| formula | space group | case | functional | remark | result | expt. |
|---|---|---|---|---|---|---|
| hexagonal Li1 Mg1 Pt4 | P-6 | - | PBEsol | - | lattice constant a 4.733 Å; unit-cell edge length c 4.519 Å | - |
| orthorhombic Mo1 Re1 S4 | Pmma | ultrathin sheet, 1 layer | rev-vdW-DF2 | - | vacuum work function 4.47 eV | - |
| rock-salt CdS | - | neutral S self-interstitial, 32-atom cell, S-rich | r2SCAN | - | formation enthalpy 1.62 eV | - |
| 2H-AlN | - | (10-10) face, 8.1 Å film | PBEsol | - | electron affinity 3.13 eV | AlN (wurtzite, P63mc): electron affinity = 1.9 eV (298 K) |
| trigonal Mg1 Ni2 O3 | P-3m1 | (10-10) face, 10.3 Å film | PBEsol | doubtful | surface energy γ 1.52 J/m2 | - |
| moncheite (PtTe2) | - | (10-10) face, 3.5 Å film | PBE | - | E_vac − E_VBM 4.84 eV | - |
| orthorhombic Co1 Ni2 Si6 | Immm | (110) face, 12.3 Å film | MACE-MPA-0 (machine-learned potential) | - | surface energy γ 1.27 J/m2 | - |
| trigonal Pt1 S1 Se1 | P3m1 | neutral H interstitial, 24-atom cell | PBE+D3(BJ) | - | displacement d_max of the most displaced host atom 0.588 Å | - |